Compound  Symmetry  Case  Theory  Result
orthorhombic I  Cmcm  substitutional Se (site 2 of 2), 1 of 32 replaced  SCAN+rVV10  net spin moment of the cell 0.999 μB; largest spin moment on one atom 0.362 μB
tetragonal Mg₂HgZnSe₄  I4̄2m  (100)-oriented surface, film thickness 8.9 Å  N12  electron affinity 4.16 eV
tetragonal Cu₂SiTe₄  I4̄2m  neutral Cu-site vacancy, 35 atoms/cell  DFT-PBEsol  density of states within about 0.4 eV of the Fermi level 0.605 states/eV per atom
K2UF6  P-62m  (10-10) surface, 22.7 Å film  DFT-r2SCAN  surface energy 0.35 J/m2